Calculated properties

formula & space group & system & theory & remark & result \\
\hline
2H-AlN & - & N vacancy neighboring Li at the Al position (VN–LiAl), charge +2, spin 1/2, about Cs symmetry & DD-PBE0 on HSE06 geometries & - & total net spin on aluminum atoms 0.00 electrons; total net spin on lithium atoms 0.03 electrons; total net spin on nitrogen atoms 0.97 electrons \\
*RuO$_4$ → *RuO$_3$ + *O on CO*-precovered Ru(10-15), 8.9 CO* nm⁻² & - & 1.35 nm² cell & RPBE//rev-vdW-DF2 & the barrier may be too high, as the path starts above the reactants' lowest state; the layer rearranges into a higher form than its reference, and a lower one may exist; the search may have missed a lower arrangement of the layer; the saddle is mainly another motion than the bond's breaking & transition-state energy referenced to the vapor-phase reactant -0.22 eV; change in apparent activation energy relative to the clean surface, both measured from the gas phase 4.35 eV \\
clean GaAs(111)A-(2×2) surface & - & reaction GaCl3(g) → GaCl2* + Cl* (dissociative adsorption; GaCl2 goes to the As atom and Cl to the Ga atom) at two bonded surface atoms (bare Ga and bare As), 1.66 nm² cell & HSE06-D3(BJ)//r²SCAN+rVV10 & r2SCAN+rVV10 missed its lab check on barriers; other bonds change too & reverse reaction barrier 0.86 eV \\
β-Si$_3$N$_4$ & - & Si-on-N antisite neighboring B at the Si position (SiN–BSi), on the N site with 3 Si neighbours at a mean 1.74 Å, net spin 1 μB at charge -1 and 0 μB at charge -2, in a metastable form at charge -1 & HSE06 & one charge is never the lowest (negative U); the same atoms are lower as another defect; such values missed their lab check & PL band width W(0 K) for electron capture by the -1 state 0.51 eV; FWHM at 0 K of the luminescence from hole capture by a centre of charge -2 0.51 eV \\
bare Ir(111) & - & ordered monolayer of the thiol C6HF5S (R-SH → RS* + ½ H2, R = pentafluorophenyl) & BEEF-vdW on rev-vdW-DF2 geometries & this kind of calculation missed its lab check; at one density or more, a ring has leant over, and binds through its carbons & most stable coverage by energy per molecule (among 2.62, 3.14 and 3.93) 3.93 molecules/nm² \\
rock-salt MgO & - & interstitial Mn (Mn$_{i}$), in the lowest form on its migration path & r2SCAN & a rival form or path lies close; the supercell may bias an open shell's anisotropy; not checked against measurements & triply degenerate eigenvalue of the elastic dipole tensor (q = +2, E$_F$ = E$_v$, > 0 for dilatation of the crystal) 28.9 eV \\
reactant complex of the gas-phase protolysis Rh(EtCp)(cod) + HCl → Rh(cod)Cl + EtCpH & - & singlet; EtCpH: 1-ethylcyclopentadiene, cod: 1,5-cyclooctadiene & ωB97X-D3(BJ) & - & H–C distance (bond formed in the reaction) 2.72 angstrom; Mayer bond order of the H–C bond formed in the reaction 0.00 \\
cleavage of Si$_2$H$_6$* into SiH$_3$SiH$_2$* and H* on the (100) face of Co/Si-terminated CoSi predosed with 2.6 acac per square nanometre & - & 1.56 nm² cell, acac: acetylacetonate & optB88-vdW//rev-vdW-DF2 & the same calculation in rev-vdW-DF2 missed its lab check on clean surfaces' barriers; the clean surface's cell may differ in width & change in apparent activation energy relative to the clean surface, both measured from the gas phase 1.47 eV \\
Nb$_2$O$_5$ glass & - & one Kr atom, at one cell's bottleneck, in a ring of 5 Nb and 5 O atoms, centred 1.97 Å from the nearest atom of the undisturbed glass, closest contact Kr to O 2.53 Å, at the transition state & r²SCAN+rVV10 & a learned potential made the glass; bonds of the glass change; one of the path's saddles is unconfirmed, so the barrier may be too low & net Bader charge of the krypton atom 0.07 e; largest shift in position of a host atom 0.65 angstrom; glass strain energy 1.71 eV; residual deformation energy of the host after guest removal 0.11 eV \\
the aqueous cleavage of the Ge-N bond of GeF3-NHGe(OH)3 (a cluster model of the oxidised surface of a nitride of Ge) by HF with H3O⁺ & - & 3 further explicit waters, etchant at 1 mol/L, its parts already together, associative path & ωB97M-V/C-PCM//B3LYP-D4 & this method missed its lab check; rough, as its top isn't a saddle & activation free energy at 25 °C (largest rise from the reactants or any earlier minimum) 42.9 kJ/mol; log10 of the Eyring rate constant per bond (s⁻¹) at 25 °C and 1 M preassociated etchant 5.3 \\
the reaction Pt(CH2CHCH2)2* + O* → Pt(CH2CHCH2)* + CH2CH(CH2)O* on Pt(111) & - & - & r²SCAN+rVV10//rev-vdW-DF2 & the same calculation in rev-vdW-DF2 missed its lab check; a much lower path may exist; only an estimate, as no saddle converged & E$_{TS}$ − E$_{IS}$, with the reactants adsorbed separately as the initial state 2.61 eV \\
W(211) without adsorbates & - & recoil ejection of W from the surface, kick along the outward normal to the W atom, which has 8 W-W bonds to the surface and is outermost, 0.98 nm² cell at 0 K, one trajectory after a recoil of 10.59 eV & r²SCAN molecular dynamics & - & outward normal displacement of W at t = 16.35 fs 0.53 angstrom; outward normal displacement of W at t = 35.12 fs 1.06 angstrom; outward normal displacement of W at t = 53.43 fs 1.51 angstrom; outward normal displacement of W at t = 79.5 fs 2.04 angstrom; outward normal displacement of W at t = 111.63 fs 2.57 angstrom; outward normal displacement of W at t = 147.63 fs 3.04 angstrom \\
ordered Mg$_{0.5}$Zn$_{0.5}$Se & P-4m2 & Co at the Mg position (CoMg), an ordered alloy & DD-RSH-CAM & - & d$_{min}$(Co–Se), q = 0 2.51 angstrom; distance of the Co atom from the lattice site, charge 0 0.01 angstrom \\
InP(110) clean surface & - & reaction Te (adatom) + P (top layer) → Te (top layer) + P (adatom) (incorporation of an adatom), 1.47 nm² cell & rev-vdW-DF2//r²SCAN+rVV10 & not checked against measurements & incorporation energy ΔE (exothermic negative) 0.12 eV \\
zinc-blende GaP & F-43m & Si on Ga's site next to a vacancy of Ga, charge +1, spin 3/2, about Cs symmetry, nucleus: Ga with 4 P at 2.34 to 2.39 Å, 5.98 Å from the atom with the most spin, mean of 2 alike & PBEsol on HSE06 geometries & the ground state is unsure; not a gapped ground state in this method; the isotropic part lacks core polarization & ⁶⁹Ga isotropic hyperfine coupling -10.3 MHz; ⁶⁹Ga anisotropic hyperfine parameter b (A∥ = a + 2b) 1.32 MHz \\
amorphous oxide of In and Zn in the atomic ratio 1:3 & - & O atom (neighbours Zn at 1.95 Å (which has 4 O), Zn at 2.14 Å (5 O), In at 2.24 Å (5 O), In at 2.27 Å (6 O)), defect-free, quenched sample 6, 1 eV broadening, energy scale calibrated to ZnO's measured peak & r²SCAN with a full core hole & such values missed their lab check; a learned potential made the glass & rising-edge energy at 0.25 Mb in the O K-edge absorption spectrum 531.56 eV; normalized first moment of the O K-edge XAS spectrum over 528–548 eV 537.93 eV; energy position of peak 1 of 4 in the O K-edge X-ray absorption near-edge structure 533.6 eV; hν at the 2nd of 4 O K-edge absorption maxima 535.0 eV; E$_{peak}$ (O K-edge absorption, peak 3 of 4) 537.0 eV; O K-edge NEXAFS peak position (4th of 4) 541.3 eV \\
α-cristobalite SiO2(101) with 4.9 single silanols per nm² & - & band of the Si-O stretch of O bonded to Hf and Si (mixed with the Hf-O stretch of O bonded to Hf and Si; one mode per cell) at the reacting site after the step O-HfI3* + H2O → O-HfI2(OH)* + HI (earlier: HfI4 binds at O-H and loses I as HI), 1.6 nm² cell & rev-vdW-DF2 & not checked against measurements; the product may have lower forms & IR intensity per cell with the field normal to the surface 380 km/mol \\
RuAl & Pm-3m & randomly located aluminum vacancy defects (V_Al), 11.8 per 100 lattice sites, or 24% of the Al sites, begun with parallel moments & PBEsol & relaxed without spin & average local moment magnitude 0.00 Bohr magnetons; largest local magnetic moment magnitude 0.01 Bohr magnetons \\
SiH$_2$Cl$_2$* → SiH$_2$Cl* + Cl* on Ta-precovered, Si-terminated TaSi$_2$(10-12) (17.7 Ta/nm²) & - & 1.53 nm² cell & r²SCAN+rVV10//rev-vdW-DF2 & the same calculation in rev-vdW-DF2 missed its lab check on clean surfaces' barriers; the layer has a lower arrangement that the search missed; the surface itself rearranges; the clean surface's value is doubtful; further bonds break past the saddle & change in apparent activation energy relative to the clean surface, both measured from the gas phase -3.20 eV \\
RhH(CO)$_4$ + SiHCl → Rh(SiH$_2$Cl)(CO)$_4$ (insertion, gas phase) & - & - & transition-state theory with Eckart tunneling on PBE0-D3(BJ)//ωB97X-D3(BJ) & the same calculation in ωB97M-V missed its lab check on rates; may be far slower at low pressure & log₁₀[k$_∞$(100 °C)/(cm³ molec⁻¹ s⁻¹)] -9.6; log₁₀[k$_∞$(200 °C)/(cm³ molec⁻¹ s⁻¹)] -10.3; log₁₀[k$_∞$(300 °C)/(cm³ molec⁻¹ s⁻¹)] -10.9; log₁₀[k$_∞$(400 °C)/(cm³ molec⁻¹ s⁻¹)] -11.3 \\
Cu & Fm-3m & (111) cleavage with S replacing Cu atoms at the fracture plane, 6.03 S per nm² or 1 per 3 primitive cells of the plane, neutral cell, cut between atomic planes 2.06 Å apart, with S in the crystal before cleaving & r2SCAN & - & S Bader charge -0.70 e; minimum S-Cu distance 2.527 angstrom; out-of-plane expansion at the sheet 0.13 angstrom \\
an O vacancy near the interface of orthorhombic HfO2(100) on amorphous SiO2 & - & 5.7 Å into the amorphous SiO2 from interface 1, at a site bonded to 2 Si & HSE06 & one site in one model; a metastable level; includes a wider rearrangement of the stack; this method missed its lab check & thermodynamic transition level ε(+1/0) relative to the valence band maximum of amorphous SiO$_2$ 2.30 eV; conduction band minimum of amorphous SiO$_2$ minus the (+1/0) charge transition level 5.17 eV \\
the aqueous oxidation of the Ge-Si bond of GeH(OH)2-SiH3 (a cluster model of SiGe) by H2O2 & - & 3 further explicit waters, etchant at 1 mol/L, multistep oxidation & ωB97M-V/SMD//B3LYP-D4 & this method missed its lab check & TS1 electronic energy relative to infinitely separated reactants (Si-O bond forming, 2 H transfers) 24.7 kJ/mol; electronic energy of TS2 (Ge-Si bond cleavage) relative to the separated reactants 19.4 kJ/mol \\
SiC & F-43m & interstitial N at the C core of the Lomer edge dislocation, Burgers vector 1/2⟨110⟩, line along ⟨110⟩, glide plane (001), core structure: 5/7 ring, one defect per 12.3 Å of line & r2SCAN & this method missed its lab check in Si; may be much too strong, as the cell's other dislocations add to the shear; the core shifts or is rebuilt, so it depends on the defects' spacing; the crystal between the cell's cores is strongly sheared & dislocation binding energy of the defect with charge 0, positive if attractive 3.42 eV \\
bixbyite In$_2$O$_3$ & - & Cr at the In position (CrIn), C2-symmetric In site, neutral, 3 unpaired electrons, 1e20 defects/cm³ & PBEsol (partly with r²SCAN force constants) + T-matrix and Boltzmann transport & the same calculation in r2SCAN missed its lab check; leaves out scattering by the defect's spin or reorientation; sensitive to a small gap between the defect's levels & κ$_L$ (300 K, defect mass perturbation only) 12.5 W/m-K; lattice thermal conductivity at 300 K with defect scattering from force-constant changes only 12.5 W/m-K \\
gas-phase dissociative electron attachment e⁻ + SbCl3(py) → SbCl2(py)⁻ (as loosely held pieces) + Cl & - & py: pyridine & PBE0-D3(BJ)//ωB97X-D3(BJ) & not checked against measurements & reaction threshold energy from thermochemistry at 0 K 1.67 eV \\
Si-I & - & Sn substitutional neighboring an Au substitutional (SnSi–AuSi), charge +1, spin 1, about C3v symmetry, nucleus: Si with 3 Si at 2.34 to 2.36 Å and 1 Au at 2.42 Å, 2.42 Å from the atom with the most spin, mean of 3 alike & DD-PBE0 on HSE06 geometries & the ground state is unsure & Voronoi spin population of the atom 0.225 electrons \\
NbP & I41md & free-standing 0.67 nm thick (100) film, 4 atomic layers, with 2.6 O atoms/nm² adsorbed in an ordered layer on the top face, 300 K, current along [001] & RPBE on rescaled r²SCAN geometries & not checked against measurements; functionals differ widely on its moments & ballistic conductance per unit width at E − E$_F$ = -0.2 eV 1.25 G₀/nm; ballistic conductance per unit width at E − E$_F$ = -0.1 eV 1.63 G₀/nm; ballistic conductance per unit width at E − E$_F$ = +0.1 eV 2.04 G₀/nm; ballistic conductance per unit width at E − E$_F$ = +0.2 eV 1.67 G₀/nm \\
H$_2$O$_2$ + TiF$_3$(NH$_2$) → NH$_3$ + TiF$_3$(OOH) (in water) & - & undissociated molecules at 1 mol/L in pure water, no explicit solvent & LC-ωPBE-D3(BJ)/SMD//B3LYP-D4 & checked against only a few measurements & G(products) − G(reactants) at 25 °C -50.0 kJ/mol \\
a-In–Ga–Zn–O with cation ratio In:Ga:Zn = 5:1:3 & - & O atom (bonded to 2 In and 2 Zn; 3.35 Å from the defect) at an O vacancy holding one H (charge -1; as H on metal; the missing O was bonded to 2 In and 2 Zn; nearest metals In at 1.7 Å, In at 2.0 Å, Zn at 2.3 Å, Zn at 2.9 Å and Ga at 3.6 Å) & r2SCAN & such values missed their lab check; a learned potential made the glass; it may ionize in a larger cell; metals trap two of the electrons, and in HSE06 such forms are almost never as stable as charge +1 & ¹⁷O quadrupolar coupling constant C_Q -1.00 MHz; quadrupolar asymmetry parameter η$_Q$ 0.24 \\
TaAs & I4$_1$md & substrate-free layer, 1.17 nm thick, parallel to the (001) plane, 8 atomic layers, unlike faces with the top one Ta-terminated, with 8.4 N atoms/nm² adsorbed in an ordered layer on the top face, 300 K, current along the less conductive in-plane <100> axis & PBEsol + non-self-consistent spin-orbit coupling on rescaled r²SCAN geometries & not checked against measurements & ballistic conductance per unit width at E − E$_F$ = -0.2 eV 6.42 G₀/nm; ballistic conductance per unit width at E − E$_F$ = -0.1 eV 6.22 G₀/nm; ballistic conductance per unit width at E − E$_F$ = +0.1 eV 3.54 G₀/nm; ballistic conductance per unit width at E − E$_F$ = +0.2 eV 2.78 G₀/nm \\
InF$_3$(01-12) facet & - & reaction In(dmae)2* + F* → In vacancy + InF(dmae)2(g) (dmae = 2-dimethylaminoethoxide) at a top In atom (originally bonded to 6 F), 1.17 nm² cell & r²SCAN+rVV10 & not checked against measurements & ΔE$_{des}$ of the etch product 4.97 eV \\